Simulation summary

DFT-PBEsol run on amorphous SiO₂ with 4.1 OH/nm², band of the O-H stretch of hydrogen-bonded OH bonded to Si (one mode per cell) at the reacting site after the step O-H* + O-HfCl3* → (O)2HfCl2* + HCl (earlier: HfCl4 binds at O-H and loses Cl as HCl), 1.5 nm² surface cell (remark: not checked against measurements; one small patch, and a learned potential made the glass; the product may have lower forms; rough, from few k-points) finished: IIR per cell (in-plane, x + y) = 1900 km/mol
DFT-PBEsol run on Si(001)-(2×1):H surface, band of the Si-H stretch of SiH2 bonded to two Si (the higher in wavenumber of 2 such; one mode per cell) at the reacting site before the step H* + H* → H2(g) (with one atom from each of two neighbouring top atoms that aren't dimerised (SiH-H and GeH-H); each site atom also has an outer H), 2.4 nm² surface cell (remark: not checked against measurements) finished: IIR per cell (E ⊥ surface) = 6.3 km/mol
DFT-PBEsol run on β-Si₃N₄(0001) covered with NH₂ (6.0 nm⁻²) and NH (6.0 nm⁻²), band of the antisymmetric N-H stretch of weakly hydrogen-bonded NH2 bonded to Si (3 modes per cell) at the reacting site after the step N-H* + SiMe3(NMe2) → N-SiMe2(NMe2)* + CH4, 1.5 nm² surface cell (remark: not checked against measurements; the product may have lower forms) finished: IIR per cell (E ⊥ surface) = 24 km/mol